| Crystal | System | Functional | Remark | Lowest segregation energy, referenced to a substitutional site in bulk Al2O3 (negative values favour segregation) [eV] |
|---|---|---|---|---|
| Y substituting for Al at the (01-12) twin boundary in corundum Al2O3 | charge 0, one solute atom per 0.98 nm² | DFT (r2SCAN) | not checked against measurements | -1.25 |